1. VSiC$_{2}$ (Pm): DFT (PBE) density of states N(E) averaged over approximately E$_{F}$ ± 0.4 eV 0.519 states/eV per atom, spin polarization near E$_{F}$ 13.36 %, largest atomic spin magnetic moment 0.577 μ_B
2. ordered MgGe$_{0.5}$Si$_{0.5}$O$_{3}$ (Cc): SevenNet-0 (machine-learned potential) G$_{Hill}$ 61.30 GPa, modulus of elasticity (Hill average) 150.1 GPa